First-principles data

Calculations on a NiGa(111) slab [Pm-3m, no. 221] (Ni-terminated side of a relaxed Ga/Ni-terminated slab, 16.6 Å thick, 1×1 surface cell, interlayer spacing 0.83 Å at the cut, Ni atom 1.24 Å beneath the outermost atom) with r2SCAN yield an out-of-plane displacement Δz from the bulk site (positive outward) of 0.12 Å, a lateral displacement relative to the bulk-terminated position of 0.00 Å, a Bader effective charge Q of -0.19 e and a nearest Ni–Ga separation of 2.535 Å.